Within r2SCAN meta-GGA, Cl trapped at a vacancy of Si in hexagonal pentatitanium trisilicide (P63/mcm, No. 193) (remark: not checked against measurements) is found to have a log₁₀ cv for 50% Cl trapping at 100 °C (cv in vacancies per host atom) of -14.4, a log₁₀ cv for 50% Cl trapping at 400 °C (cv in vacancies per host atom) of -8.6 and a log₁₀ cv for 50% Cl trapping at 800 °C (cv in vacancies per host atom) of -6.0.
Within LAK with a full core hole on r2SCAN geometries, an O atom (neighbours Zn at 1.91 Å (which has 4 O), Zn at 1.91 Å (4 O), In at 2.07 Å (6 O)) in amorphous In-Ga-Zn oxide (In:Ga:Zn = 2:1:2) (defect-free, quenched sample 7, 1 eV broadening, energy scale calibrated to ZnO's measured peak) (remark: such values missed their lab check; a learned potential made the glass) is found to have a photon energy at which the O K-edge absorption cross section first reaches 0.25 Mb of 531.35 eV, an E_centroid (O K-edge XAS, 528–548 eV) of 538.21 eV, a photon energy of the 1st of 2 absorption maxima at the oxygen K edge of 534.3 eV and an energy of the 2nd of 2 peaks in the O K-edge XANES of 546.4 eV.
A v_Ge center in alpha-quartz germania (net spin 0 μB at charge 0 and 1 μB at charge -1, in a metastable form at charge -1) was studied in HSE06 hybrid DFT (remark: one charge is never the lowest (negative U); such values missed their lab check), where its Franck–Condon relaxation energy in charge state 0 after a vertical transition from charge state -1 equals 1.87 eV, its SHR in charge state 0, from the geometry of charge state -1 equals 82, its ħω_eff, charge state q = 0, along the 0/-1 configuration coordinate equals 20 meV, its ħω_eff, charge state q = -1, along the 0/-1 configuration coordinate equals 17 meV and its luminescence band width at 0 K for capture of a hole by the defect with charge -1 equals 0.51 eV.
Within transition-state theory on RPBE with r2SCAN+rVV10's prefactor, a single aluminum adatom on copper (110) subjected to 1.5% in-plane biaxial compression (remark: not checked against measurements; the prefactor is assumed, and may be tenfold off; only a scale, as the barrier is under 3 kT) is found to have an adatom-surface atom exchange rate per path at 400 °C of 2.5e+11 s⁻¹.
Within rev-vdW-DF2, the band of the rock of CH3 bonded to N (mixed with the antisymmetric deformation of CH3 bonded to N; the highest in wavenumber of 3 such; 4 modes per cell) at the reacting site after the step Hf(NMe2)4 → Hf(NMe2)3* + NMe2* on bare Ge(100), with buckled dimers (p(2×2)) (1.3 nm² cell) (remark: not checked against measurements; the product may have lower forms) is found to have an IR intensity per cell from the dynamic dipole normal to the surface of 15 km/mol.
Within r2SCAN-D4/SMD//B3LYP-D4, aqueous-phase scission of the Si-N linkage of the cluster SiF3-N(SiH3)2 (model for Si3N4) by H2O2, keeping the O-O bond of H2O2 unbroken (3 further explicit waters, etchant at 1 mol/L, associative path) (remark: this method missed its lab check; ωB97M-V's Si-N barriers are far below those from measured etch rates) is found to have a largest free energy barrier at 25 °C measured from the reactants or any preceding minimum of 50.9 kJ mol⁻¹ and a common logarithm of the transition-state theory (TST) rate per bond per second in 1 molar etchant at 25 °C of 3.9.
Within RPBE, Ag segregated to the Σ3 (111)[1-10] symmetric tilt GB in body-centred cubic W (1.44 solute atoms per nm²) (remark: the same calculation in r2SCAN missed its lab check) is found to have a segregation energy at the most stable site, relative to the most stable site in bulk W (negative = bound) of -1.30 eV.
Within B3LYP-D4/C-PCM, the aqueous-phase scission of the Si-O linkage by OH⁻ in the Si(CH3)(OH)2-OSiH3 cluster representing an organosilicate low-κ dielectric (no further explicit waters, etchant at 1 mol/L, associative path) (remark: this method missed its lab check; with so few waters the barrier may be far off) is found to have a Gibbs free energy increase at 25 °C between the two points that define the ωB97M-V barrier of 69.7 kJ mol⁻¹.
interstitial H near the interface of amorphous Al2O3 on SnO(001) (0.0 Å into the SnO from interface 1, bonded to 1 O at charge +1, bonded to 1 Sn at charge -1, Fermi level at the VBM of SnO, against H2 molecules) was studied in HSE06+D3(BJ) (remark: one site in one model; includes a wider rearrangement of the stack; not checked against measurements), where its defect formation energy in charge state +1 equals 0.22 eV.
the aqueous reaction between HF and SiH(OH)2-H that breaks the Si–H bond (3 further explicit waters, etchant at 1 mol/L, associative path) was studied in ωB97M-V/C-PCM//B3LYP-D4 (remark: this method missed its lab check), where its largest free energy barrier at 25 °C measured from the reactants or any preceding minimum equals 72.4 kJ mol⁻¹ and its common logarithm of the transition-state theory (TST) rate per bond per second in 1 molar etchant at 25 °C equals 0.1.
An O atom (bonded to 2 In and 1 Zn; to 2 In and 2 Zn without the defect; 2.73 Å from the defect) at an O vacancy holding one H (charge +1; as H on metal; the missing O was bonded to 3 In and 1 Zn; nearest metals Zn at 2.0 Å, In at 2.3 Å, In at 2.4 Å, In at 2.8 Å and In at 2.8 Å) in amorphous indium gallium zinc oxide with an atomic ratio of In:Ga:Zn = 5:1:6 was studied in HSE06 on r2SCAN geometries (remark: such values missed their lab check; a learned potential made the glass), where its ¹⁷O NMR quadrupolar coupling parameter C_Q equals 5.22 MHz.
Within r2SCAN meta-GGA, Ni interstitial in a-Y2Si2O7 (charge +1, mean over cells) (remark: not checked against measurements; a learned potential made the glass) is found to have a migration energy barrier to a distance of 10 Å, referenced to the lowest site of 1.57 eV.
Within RPBE on rescaled r2SCAN geometries, the F-O pair (F off-centre on a vacant Ir site and O off-centre on a vacant Ir site) in cubic iridium (Fm-3m, No. 225) (108-site supercell, 4.32 Å apart, on lattice sites 4.72 Å apart, sharing no host neighbours, F beside 3 Ir, O beside 3 Ir) (remark: the same calculation in r2SCAN missed its lab check on indium's pairs in Cu and Ag; may include binding to the vacancies beside the guests; the interaction reaches far, so further shells and periodic images may matter) is found to have a binding energy of the complex (positive if association is favoured) of 0.135 eV.
Within HISS, an undercoordinated O with one Al neighbor near the interface of amorphous Al2O3 on monolayer MoS2 (0.9 Å into the amorphous Al2O3 from interface 2, total charge 0, reaction: O-H + H′2 → O-H′ + HH′) (remark: one path at one site in one model; not checked against measurements) is found to have an initial-state energy relative to the isolated neutral passivated site and gas-phase H2 of 0.16 eV, a relative energy of the transition structure (zero: neutral passivated defect alone + gaseous H2) of 1.96 eV and a relative energy of the final state (zero = neutral passivated site alone + H2 gas) of 0.16 eV.
the gas-phase dissociation Co(acac)(C2H4) → Co(C2H4) + acac (acac: acetylacetonato) was studied in PBE0-D3(BJ)//ωB97X-D3(BJ) (remark: not checked against measurements; a ground state's spin is unsure), where its bond dissociation energy (BDE) at 0 K equals 4.67 eV.
Within r2SCAN meta-GGA, an Ir_Ga center in β-gallium(III) oxide (on the Ga site with 6 O neighbours at a mean 2.00 Å, net spin 1 μB at charge +1 and 0 μB at charge 0) (remark: the host also self-traps holes; such barriers missed their lab check, and real ones can be far lower) is found to have a classical activation energy for hole capture at charge 0, from the CC diagram of 0.31 eV and a ΔEb for h⁺ capture (Marcus), initial charge state 0 of 0.30 eV.
Within DFT (PBEsol), the band of the bend of OH bonded to Si (one mode per cell) at the reacting site after the step O-H* + Ir(EtCp)(cod) → O-Ir(cod)* + EtCpH (cod = 1,5-cyclooctadiene) on α-cristobalite SiO2(101) with a single-silanol density of 4.9 nm⁻² (1.6 nm² cell) (remark: not checked against measurements; another conformer than in r2SCAN+rVV10; the product may have lower forms) is found to have an IR intensity per cell from the dynamic dipole normal to the surface of 26 km/mol.
A Zn atom (bonded to 4 O; 3.05 Å from the defect) at an O vacancy with one H 2.9 Å away (charge -1; as H on metal; the missing O was bonded to 3 Ga; the metals nearest to the vacant site are Ga at 1.6 Å, Ga at 1.6 Å, Ga at 2.1 Å, Ga at 3.4 Å and Ga at 3.4 Å) in non-crystalline Ga-Zn oxide of metal composition Ga:Zn = 5:1 was studied in r2SCAN meta-GGA (remark: not checked against measurements; a learned potential made the glass; metals trap two of the electrons; without the cell's charged background, about 0.2 eV higher per unit of positive charge; with the core hole its sign may differ), where its initial-state zinc 1s core-electron binding energy minus its mean value in the film without defects equals -0.33 eV and its initial-state Zn 1s core-level binding energy shift relative to the same atom in the defect-free structure equals -0.40 eV.
Within r2SCAN + T-matrix and Boltzmann transport, an As_i center in wurtzite beryllia (P63mc, No. 186) (charge +3, no free-carrier scattering, 1e20 defects/cm³, 300 K, relaxation-time approximation) (remark: this method missed its lab check on dopants that give free carriers; the defect's scattering is probably a little low) is found to have a ν at 50% cumulative κL of 8.4 THz and a MFP at the 50% point of the phonon thermal conductivity accumulation function of 23 nm.
the product-complex minimum on the gas-phase potential energy surface for the protolysis Ir(OH)2F4 + H2O → Ir(OH)3F3 + HF (quartet) was studied in PW6B95-D3(BJ)//ωB97X-D3(BJ) (remark: not checked against measurements; strong spin-orbit coupling is left out), where its ΔH_298 with respect to the isolated reactants equals -59.6 kJ mol⁻¹.
Within rev-vdW-DF2, the reaction Ti(CH3)2Cp2* → Ti(CH2)(CH3)Cp2* + H* on Si/Ti-terminated C54-TiSi2(131) (axes a < b < c) (remark: the barrier may be too low, as DFT didn't follow the whole path) is found to have a C-H bond length in the transition state (breaking bond) of 1.80 Å, an imaginary frequency of the transition state (magnitude, rigid slab) of 327 cm⁻¹, a transition-state net Bader charge of the adsorbate of -0.77 e and a zero-point vibrational energy correction to the forward reaction barrier of -0.15 eV.
Within PBEsol on r2SCAN geometries, Li on Ta's site in amorphous TaC (mean over sites) (remark: not checked against measurements; a learned potential made the glass; other atoms move most in some hops; some hops don't start from their lowest state; only 2 sites gave a value; sites were chosen for an easy hop of the host's atom) is found to have an Em (hop into adjacent Ta vacancy) of 0.14 eV and a relative activation energy for vacancy hopping vs Ta (barrier difference less binding) of -1.14 eV.
Within r2SCAN-D4/SMD//B3LYP-D4, Ge(OGeH3)3-GeH3 + HF2⁻ in water, Ge-Ge bond cleavage (cluster model of native-oxide-capped germanium) (3 further explicit waters, etchant at 1 mol/L, associative path) (remark: this method missed its lab check; the change with temperature is unreliable; rough, as its top isn't a saddle; ωB97M-V's barriers for Ge and SiGe are far above those from measured etch rates) is found to have a common logarithm of the transition-state theory (TST) rate per bond per second in 1 molar etchant at 80 °C of -9.4.
Within DD-r2SCAN + one-dimensional multiphonon theory with HSE06 coupling, C on O's site next to Sn on Hf's site in monoclinic HfO2 (P21/c) (on the O site with 3 Hf neighbours at a mean 2.08 Å, net spin 2 μB at charge 0 and 1 μB at charge -1, in a metastable form at charge -1) (remark: one charge is never the lowest (negative U); the spin is unsure; such values missed their lab check badly, and real capture can be far faster) is found to have an electron trapping cross-section at 300 K, direct multiphonon mechanism, trap charge 0 before capture of 9.1e-24 cm².
the bond-breaking step H2O* → OH* + hydrogen adatom on molybdenum (110) with a preadsorbed CO density of 12.5 nm⁻² (1.12 nm² cell) was studied in rev-vdW-DF2 (remark: this method missed its lab check on clean surfaces' barriers), where its activation energy (Ea) relative to the adsorbed reactant state equals 0.67 eV, its activation energy of the reverse reaction from the separately adsorbed products equals 1.66 eV and its ΔΔE_TS (covered − clean, each vs. gas phase) equals 0.48 eV.
Within LAK on r2SCAN geometries, bulk CdTe (F-43m) in which 6.25% of the tellurium sites are occupied by arsenic (impurity density 9.0×10²⁰ cm⁻³) (periodic array of neutral dopants, at the undoped r2SCAN+rVV10 lattice, no spin-orbit coupling) (remark: not checked against measurements) is found to have a hole Fermi energy Ev − EF of the undoped host at equal hole density in the rigid-band approximation of 0.197 eV and a Fermi-level DOS of the undoped crystal in the rigid-band approximation (RBA) at the same hole density p of 7.2e+21 per eV per cm³.
Within r2SCAN meta-GGA, an O atom (bonded to 3 In and 1 Zn; 3.18 Å from the defect) at an O vacancy holding one H (charge -1; as H on metal; the missing O was bonded to 2 In and 1 Ga; nearest metals Ga at 2.0 Å, In at 2.4 Å, In at 2.4 Å, Zn at 3.1 Å and Ga at 3.1 Å) in amorphous In-Ga-Zn oxide (In:Ga:Zn = 2:1:3) (remark: such values missed their lab check; a learned potential made the glass; it may ionize in a larger cell; metals trap two of the electrons, and in HSE06 such forms are almost never as stable as charge +1; includes a lasting rearrangement of the glass) is found to have a ¹⁷O NMR quadrupolar coupling parameter C_Q of -1.99 MHz and an electric field gradient asymmetry parameter of 0.52.
Within harmonic transition-state theory on optB88-vdW//rev-vdW-DF2, the surface reaction Si2Cl6* → SiCl2SiCl3* + Cl* on silicon-terminated NbSi2(10-12) precovered with 3.3 N(CH3)2/nm² (1.53 nm² cell) (remark: the same calculation in rev-vdW-DF2 missed its lab check on clean surfaces' barriers; an adsorbed state may be short-lived; the layer rearranges into a higher form than its reference, and a lower one may exist; the search may have missed a lower arrangement of the layer; getting through the layer probably has a higher barrier; may be too fast, as any rise to the separated fragments isn't counted) is found to have a log10 of the forward rate constant in s⁻¹ at 200 °C of 11.1, a log10 of the forward rate constant in s⁻¹ at 300 °C of 11.3 and a log10 of the forward rate constant in s⁻¹ at 400 °C of 11.4.
an O vacancy with added H near the interface of monoclinic HfO2(001) on amorphous SiO2 (2.0 Å into the amorphous SiO2 from interface 1) was studied in r2SCAN meta-GGA (remark: one site in one model; includes a wider rearrangement of the stack; not checked against measurements), where its passivation reaction energy (negative if exothermic) exchanging atoms with H2 molecules (Fermi level at mid-gap of monoclinic HfO2) equals -0.71 eV.
The etch step (*Ge)(*Si)(*SiCl)SiCl + Cl(g) → (*Si)(*SiCl)SiCl2 + *Ge• (Cl• breaking the Si-Ge back bond, from the Si side; Ge in place of one of the site's Si neighbours) on Si(100)-(2×1), with one Cl on each dimer atom (1.18 nm² cell) was studied in RPBE//r2SCAN+rVV10 (remark: r2SCAN+rVV10 missed its lab check on barriers; its electronic state is in doubt; other bonds change too; semilocal DFT tends to lower or remove radicals' barriers; the etchant has already bound at the start; the path was followed in a higher electronic state; the saddle covers only part of the step; the saddle may be that of another motion), where its barrier height for the reverse reaction equals 1.03 eV.
The band of the antisymmetric deformation of CH3 bonded to N (the higher in wavenumber of 2 such; 2 modes per cell) at the reacting site after the step SiMe3(NMe2) → SiMe3* + NMe2* on adsorbate-free Ag(111) (1.2 nm² cell) was studied in r2SCAN+rVV10 (remark: not checked against measurements; the product may have lower forms), where its IR intensity per cell from the dynamic dipole normal to the surface equals 3.2 km/mol.
the reaction CHC* → C2* + H* on Al-terminated NiAl(100) was studied in RPBE//rev-vdW-DF2 (remark: not checked against measurements), where its ΔE_rxn (species adsorbed separately) equals 0.28 eV.